When an O atom (bonded to 1 In, 1 Ga and 1 Zn; 3.19 Å from the defect) at an O vacancy holding one H (charge +1; as H on metal; the missing O was bonded to 1 Ga and 3 Zn; nearest metals Ga at 1.7 Å, Zn at 2.0 Å, Zn at 2.3 Å, Zn at 2.6 Å and Ga at 3.8 Å) in amorphous InGaZnO4 of low density (4.75 g/cm³) is calculated with r2SCAN (remark: such values missed their lab check; a learned potential made the glass), the nuclear quadrupole coupling constant C_Q of ¹⁷O is 5.79 MHz and the electric field gradient asymmetry parameter is 0.05.